We ran PET-MAD-S 1.6 (machine-learned potential) on the Ba₃NF₃ (010) surface (P2₁/m) (film thickness 10.0 Å) and found that its γ_surf is 0.59 J/m².
When the SrCaNI (112̄0) surface (R3̄m) (film thickness 7.7 Å) is calculated with r2SCAN meta-GGA, the γ_surf is 0.52 J/m².
When the FeCo₄ (0001) surface (R3̄m) (film thickness 4.0 Å) is calculated with DFT (PBEsol), the γ_surf is 2.94 J/m².
When the La₅Ag₄ (010) surface (C2/m) (film thickness 6.0 Å) is calculated with r2SCAN meta-GGA, the γ_surf is 0.83 J/m².
We ran r2SCAN meta-GGA on the V₃W₆Cr₂ (110) surface (C2/m) (film thickness 4.2 Å) and found that its γ_surf is 3.39 J/m².
When the CrAlF₆ (112̄0) surface (R3̄) (film thickness 12.4 Å) is calculated with r2SCAN meta-GGA, the γ_surf is 1.09 J/m².
We ran HSE06 hybrid DFT on the (10-11) surface of V2WMo2 (R-3m) (7.2 Å film) (remark: doubtful: it includes the strain energy of another functional's geometry) and found that its γ_surf is 3.51 J/m².
When the (100) surface of V2Al3 (P4/m) (9.0 Å film) is calculated with optB86b-vdW (remark: doubtful: it includes the strain energy of another functional's geometry), the γ_surf is 2.26 J/m².
When the TaZn₈ (100) surface (I4/mmm) (film thickness 4.1 Å) is calculated with WC (remark: doubtful: it includes the strain energy of another functional's geometry), the γ_surf is 1.68 J/m².
We ran DFT (PBEsol) on the Mn₂Fe (100) surface (C2/m) (film thickness 13.0 Å) (remark: doubtful) and found that its γ_surf is 3.66 J/m².
We ran optB88-vdW on the (311) facet of platinum digermanide (PtGe₂) (Fm3̄m) (film thickness 9.0 Å) and found that its γ_surf is 0.92 J/m².
We ran HSE12s on the Sr₃In₂As₄ (110) surface (C2/m) (film thickness 12.1 Å) (remark: doubtful: it includes the strain energy of another functional's geometry) and found that its γ_surf is 0.55 J/m².
When the B1 plutonium telluride (110) surface (film thickness 6.5 Å) is calculated with mBEEF (remark: doubtful: it includes the strain energy of another functional's geometry), the γ_surf is 0.77 J/m².
We ran rigid-ion Morse (force field) on the (010) surface of CaAl2O4 (P21/m) (9.4 Å film) and found that its γ_surf is 1.60 J/m².
We ran MACE-MPA-0 (machine-learned potential) on the AuAl (0001) surface (P6₃/mcm) (film thickness 9.5 Å) and found that its γ_surf is 0.76 J/m².
When the Sr₅CaO₆ (010) surface (C2/m) (film thickness 16.1 Å) is calculated with MACE-MPA-0 (machine-learned potential), the γ_surf is 1.09 J/m².
We ran vdW-DF-cx on the (001) surface of TiCu4 (Pnma) (12.8 Å film) (remark: doubtful: it includes the strain energy of another functional's geometry) and found that its γ_surf is 2.56 J/m².
When the Sc₃VRu₄ (110) surface (P4/mmm) (film thickness 8.8 Å) is calculated with PET-OMat-S (machine-learned potential), the γ_surf is 1.87 J/m².
We ran DFT (PBEsol) on the La₂SbO₂ (101) surface (I4/mmm) (film thickness 11.5 Å) and found that its γ_surf is 0.71 J/m².
When the La₂Zr₂O₅Te₂ (101) surface (I4/mmm) (film thickness 12.2 Å) is calculated with SevenNet-0 (machine-learned potential), the γ_surf is 0.50 J/m².
When the Au₃Ag₄In₂ (001) surface (C2/m) (film thickness 8.2 Å) is calculated with PET-OMat-S (machine-learned potential), the γ_surf is 0.86 J/m².
When the (100) surface of HfCo4As2 (P42/mnm) (10.4 Å film) is calculated with DFT (PBEsol), the γ_surf is 2.22 J/m².
We ran LDA+U+SOC on the (0001) surface of Li2NiO2 (P-3m1) (14.8 Å film) (remark: doubtful: it includes the strain energy of another functional's geometry) and found that its γ_surf is 0.58 J/m².
We ran HSE06 hybrid DFT on the (100) surface of KAgSe (P4/nmm) (8.9 Å film) and found that its γ_surf is 0.33 J/m².